crystal	system	functional	remark	result
CF₂/Si(100)-(2×1)-Cl (one Cl bonded to each dimer atom)	molecularly adsorbed at 0.85 per nm²	RPA+rSE@PBEsol//r2SCAN+rVV10	not checked against measurements; at best metastable, as a reacted form is lower in r2SCAN+rVV10	adsorption energy, negative when adsorption is favourable -0.13 eV
In-Ga-Zn oxide (amorphous, 2:1:3 metal atomic ratio)	O atom (bonded to 2 In and 1 Zn; to 3 In and 1 Zn without the defect; 2.77 Å from the defect) at an O vacancy holding one H (charge +1; as H on metal; the missing O was bonded to 1 In, 2 Ga and 1 Zn; nearest metals Ga at 1.8 Å, Zn at 2.0 Å, Ga at 2.3 Å, In at 2.6 Å and In at 3.3 Å)	DFT (r2SCAN)	such values missed their lab check; a learned potential made the glass	C_Q(¹⁷O) 3.63 MHz; η (EFG) 0.74